{"formula": "polar o-phase (Pca21) HfO₂ (110) film with 8 layers of metal ions and vacuum on both sides", "case": "c as polar axis, peroxo groups on both surfaces from 1 additional O per 36 Å² on each", "xc": "r2SCAN+rVV10", "remark": "not checked against measurements", "avg. bond length of surface O (CN = 3) [Å]": 2.09, "mean Bader charge q_B of μ_3-O at the surface [e]": -1.30, "mean bond length of peroxide O bound to 1 cation (at the surface) [Å]": 2.07, "mean Bader charge of peroxide O bound to 1 cation (at the surface) [e]": -0.63, "mean bond distance of surface peroxide O with cation coordination number 2 [Å]": 2.22, "surface average Bader charge of peroxidic oxygen bound to 2 cations [e]": -0.75}